Simulation summary

Formula	Symmetry	System	Method	Computed lowest direct bandgap [eV]	experiment
ordered AuBr<sub>0.5</sub>I<sub>0.5</sub>	#113	+0.5% uniaxial strain along [110]	r²SCAN+D3(BJ)	1.894	-
ordered In<sub>0.5</sub>Ga<sub>0.5</sub>P	#8	-	HSE06 hybrid DFT	1.765	In0.5Ga0.5P (alloy, F-43m): band gap = 1.9 eV (298 K, direct, disordered, lattice-matched to GaAs, spectroscopic ellipsometry)
Cs<sub>3</sub>H<sub>2</sub>F	#164	-	HSE06 hybrid DFT	3.931	-
N<sub>2</sub>S<sub>3</sub>O<sub>2</sub>	#15	at 8 GPa	HSE06+D3(BJ)	1.767	-